Simulation summary

At the HSE06 + SOC level, hole transport in ScInSe₃ (Cmc2₁) shows a thermoelectric power (TEP) at 600 K with doping of 1e+18 per cubic centimetre of 555 uV/K, a thermoelectric power (TEP) at 600 K with doping of 1e+19 per cubic centimetre of 358 uV/K, a thermoelectric power (TEP) at 600 K with doping of 1e+20 per cubic centimetre of 176 uV/K and a thermoelectric power (TEP) at 600 K with doping of 1e+21 per cubic centimetre of 63 uV/K.

At the r2SCAN + SOC level, free carriers (electrons) in NaPF₆ (Fm3̄m) shows a thermoelectric power (TEP) at 600 K with doping of 1e+18 per cubic centimetre of -528 uV/K, a thermoelectric power (TEP) at 600 K with doping of 1e+19 per cubic centimetre of -331 uV/K and a thermoelectric power (TEP) at 600 K with doping of 1e+20 per cubic centimetre of -150 uV/K.

At the HSE06 + SOC level, free carriers (electrons) in Li₄Ca(BO₃)₂ (Pnnm) shows a thermoelectric power (TEP) at 600 K with doping of 1e+18 per cubic centimetre of -528 uV/K, a thermoelectric power (TEP) at 600 K with doping of 1e+19 per cubic centimetre of -332 uV/K, a thermoelectric power (TEP) at 600 K with doping of 1e+20 per cubic centimetre of -151 uV/K and a thermoelectric power (TEP) at 600 K with doping of 1e+21 per cubic centimetre of -38 uV/K.

At the r2SCAN + SOC level, free carriers (electrons) in antiperovskite Ca₃BiN (remark: The undoped crystal's own electrons and holes change the coefficient by 10 μV/K or more up to 10¹⁸ per cm³ at 600 K and up to 10¹⁹ at 900 K, and the second set's often at heavier doping and lower temperature too. Those values, of which some even have their sign reversed, hang on the gap, and on giving electrons and holes the same relaxation time. r2SCAN usually makes a gap too narrow. HSE06 gives these bands a gap of 0.63 eV) shows a thermoelectric power (TEP) at 600 K with doping of 1e+18 per cubic centimetre of -311 uV/K, a thermoelectric power (TEP) at 600 K with doping of 1e+19 per cubic centimetre of -304 uV/K, a thermoelectric power (TEP) at 600 K with doping of 1e+20 per cubic centimetre of -138 uV/K and a thermoelectric power (TEP) at 600 K with doping of 1e+21 per cubic centimetre of -46 uV/K.

According to HSE06 + SOC, free carriers (electrons) in Ba₂CaWO₆ (Fm3̄m) has a thermoelectric power (TEP) at 600 K with doping of 1e+18 per cubic centimetre of -692 uV/K, a thermoelectric power (TEP) at 600 K with doping of 1e+19 per cubic centimetre of -494 uV/K, a thermoelectric power (TEP) at 600 K with doping of 1e+20 per cubic centimetre of -298 uV/K and a thermoelectric power (TEP) at 600 K with doping of 1e+21 per cubic centimetre of -127 uV/K.

According to HSE06 + SOC, hole transport in La₂TeS₂ (P3̄m1) has a thermoelectric power (TEP) at 600 K with doping of 1e+18 per cubic centimetre of 618 uV/K, a thermoelectric power (TEP) at 600 K with doping of 1e+19 per cubic centimetre of 422 uV/K, a thermoelectric power (TEP) at 600 K with doping of 1e+20 per cubic centimetre of 245 uV/K and a thermoelectric power (TEP) at 600 K with doping of 1e+21 per cubic centimetre of 107 uV/K.

At the r2SCAN + SOC level, free carriers (electrons) in HfCoAs (Pnma) (remark: The undoped crystal's own electrons and holes change the coefficient by 10 μV/K or more up to 10²⁰ per cm³ at 300 K, up to 10²¹ at 600 K and up to 10²¹ at 900 K, and the second set's often at heavier doping and lower temperature too. Those values hang on the overlap, and on giving electrons and holes the same relaxation time. r2SCAN can close a real gap. HSE06 gives these bands no gap) shows a thermoelectric power (TEP) at 600 K with doping of 1e+18 per cubic centimetre of -43 uV/K, a thermoelectric power (TEP) at 600 K with doping of 1e+19 per cubic centimetre of -44 uV/K, a thermoelectric power (TEP) at 600 K with doping of 1e+20 per cubic centimetre of -52 uV/K and a thermoelectric power (TEP) at 600 K with doping of 1e+21 per cubic centimetre of -66 uV/K.

According to HSE06 + SOC, free carriers (electrons) in Y₂GeO₅ (C2/c) has a thermoelectric power (TEP) at 600 K with doping of 1e+18 per cubic centimetre of -484 uV/K, a thermoelectric power (TEP) at 600 K with doping of 1e+19 per cubic centimetre of -289 uV/K and a thermoelectric power (TEP) at 600 K with doping of 1e+20 per cubic centimetre of -118 uV/K.

According to HSE06 + SOC, hole transport in La₄NiO₈ (Cmmm) has a thermoelectric power (TEP) at 600 K with doping of 1e+18 per cubic centimetre of 783 uV/K, a thermoelectric power (TEP) at 600 K with doping of 1e+19 per cubic centimetre of 585 uV/K, a thermoelectric power (TEP) at 600 K with doping of 1e+20 per cubic centimetre of 387 uV/K and a thermoelectric power (TEP) at 600 K with doping of 1e+21 per cubic centimetre of 191 uV/K.

At the r2SCAN + SOC level, free carriers (electrons) in SrSi₂B₂O₈ (Pnma) shows a thermoelectric power (TEP) at 600 K with doping of 1e+18 per cubic centimetre of -500 uV/K, a thermoelectric power (TEP) at 600 K with doping of 1e+19 per cubic centimetre of -304 uV/K and a thermoelectric power (TEP) at 600 K with doping of 1e+20 per cubic centimetre of -129 uV/K.

According to r2SCAN + SOC, hole transport in Mg₂PdO₄ (Cmmm) has a thermoelectric power (TEP) at 600 K with doping of 1e+18 per cubic centimetre of 680 uV/K, a thermoelectric power (TEP) at 600 K with doping of 1e+19 per cubic centimetre of 482 uV/K, a thermoelectric power (TEP) at 600 K with doping of 1e+20 per cubic centimetre of 288 uV/K and a thermoelectric power (TEP) at 600 K with doping of 1e+21 per cubic centimetre of 124 uV/K.

At the HSE06 level, hole transport in rock-salt TmSb shows a thermoelectric power (TEP) at 600 K with doping of 1e+18 per cubic centimetre of -9 uV/K, a thermoelectric power (TEP) at 600 K with doping of 1e+19 per cubic centimetre of -9 uV/K, a thermoelectric power (TEP) at 600 K with doping of 1e+20 per cubic centimetre of -8 uV/K and a thermoelectric power (TEP) at 600 K with doping of 1e+21 per cubic centimetre of 8 uV/K.